Simulation summary

With r2SCAN shifted to the HSE06 gap, we obtain for Na2MoF8 [No. 1] a refractive index at 589 nm for light polarized at 44° to a of 1.61, a principal refractive index at 589 nm (36° from b) of 1.63 and a principal refractive index at 589 nm (axis nearly normal to the ab plane) of 1.63.
Calculations on C11H12ClF3N2O2RuS [No. 2] with r2SCAN+rVV10 shifted to the HSE06 gap yield a principal refractive index at 589 nm (41° from b) of 1.71, a refractive index at 589 nm for light polarized at 34° to a of 1.73 and a RI at 589 nm (53° from the c axis) of 1.85.
Calculations on Ag2ZnO2 [P43212] with r2SCAN shifted to the HSE06 gap yield a refractive index at 589 nm (E ⊥ c) of 2.74 and a refractive index for 589 nm light polarised parallel to the c-axis of 2.71.
Calculations on KCaFeCl5 [C2/c] with r2SCAN+U+rVV10 shifted to the HSE06 gap yield a refractive index at 589 nm nearly normal to the bc plane of 1.66, a refractive index n along [010] at λ = 589 nm of 1.68 and a RI at 589 nm (4° from the c axis) of 1.68.
With r2SCAN shifted to the HSE06 gap + SOC, we obtain for RaPbBr4 [No. 123] a refractive index at 589 nm (E ⊥ c) of 2.15 and a refractive index for 589 nm light polarised parallel to the c-axis of 2.12.
Calculations on C2H2ClN3 [No. 29] with r2SCAN+rVV10 shifted to the HSE06 gap yield an index of refraction along a at a wavelength of 589 nm of 1.78, a refractive index n along [010] at λ = 589 nm of 1.57 and a refractive index for 589 nm light polarised parallel to the c-axis of 1.87.
With r2SCAN shifted to the HSE06 gap, we obtain for RhPS [No. 29] an index of refraction along a at a wavelength of 589 nm of 4.33, a refractive index n along [010] at λ = 589 nm of 4.37 and a refractive index for 589 nm light polarised parallel to the c-axis of 4.31.
Calculations on ThOsH6 [No. 166] with r2SCAN shifted to the HSE06 gap yield a refractive index at 589 nm (E ⊥ c) of 2.88 and a refractive index for 589 nm light polarised parallel to the c-axis of 2.97.